First-principles data

| Compound | Space group | Case | Method | Result |
|---|---|---|---|---|
| AsCuPZr2 | P3m1 | external pressure of 5 GPa | r²SCAN | a-axis lattice constant 3.817 Å; lattice parameter c 13.24 Å; mass density 6.995 g/cm³; average distance from each atom to its closest neighbor 2.470 Å; smallest first-neighbour distance of copper 2.205 Å; maximum first-shell bond length around copper 2.209 Å |
| Au3BaSr | Amm2 | external pressure of 4 GPa | r²SCAN | a-axis lattice constant 4.646 Å; b lattice parameter 4.028 Å; lattice parameter c 28.77 Å; mass density 10.07 g/cm³; average distance from each atom to its closest neighbor 2.963 Å; smallest first-neighbour distance of gold 2.677 Å |
| GeO8Pb5 | P-1 | -2% isotropic strain within the (001) plane | r²SCAN+rVV10 | a-axis lattice constant 5.125 Å; b lattice parameter 5.349 Å; lattice parameter c 8.185 Å; mass density 9.401 g/cm³; average distance from each atom to its closest neighbor 2.037 Å; smallest first-neighbour distance of lead 2.141 Å |
| CoNb6 | I4/mmm | uniaxial strain ε = -0.75% along [001] | r²SCAN | a-axis lattice constant 3.257 Å; lattice parameter c 22.15 Å; mass density 8.715 g/cm³; average distance from each atom to its closest neighbor 2.767 Å; smallest first-neighbour distance of cobalt 2.712 Å; maximum first-shell bond length around cobalt 2.712 Å |
| AgNi2Sn6 | C2/m | +1.5% isotropic strain within the (001) plane | r²SCAN | a-axis lattice constant 13.13 Å; b lattice parameter 4.251 Å; lattice parameter c 9.128 Å; mass density 7.889 g/cm³; average distance from each atom to its closest neighbor 2.652 Å; smallest first-neighbour distance of nickel 2.584 Å |
| Se2Te4W3 | P-6m2 | - | r²SCAN+rVV10 | a-axis lattice constant 3.457 Å; lattice parameter c 21.57 Å; mass density 9.072 g/cm³; average distance from each atom to its closest neighbor 2.664 Å; smallest first-neighbour distance of selenium 2.569 Å; maximum first-shell bond length around selenium 2.569 Å |
| HfMo2N2V | Amm2 | - | GGA-PBEsol | a-axis lattice constant 2.996 Å; b lattice parameter 7.048 Å; lattice parameter c 7.022 Å; mass density 10.07 g/cm³; average distance from each atom to its closest neighbor 2.003 Å |
| C3HfNb2W | R3m | - | r²SCAN | a-axis lattice constant 3.147 Å; lattice parameter c 30.50 Å; mass density 11.12 g/cm³; average distance from each atom to its closest neighbor 2.189 Å; smallest first-neighbour distance of carbon 2.110 Å; maximum first-shell bond length around carbon 2.296 Å |